DFT results

We ran optPBE-vdW on Ba3Au2Zn2P4 (space group P-3m1) and found that its volume per atom is 25.0 Å3/atom.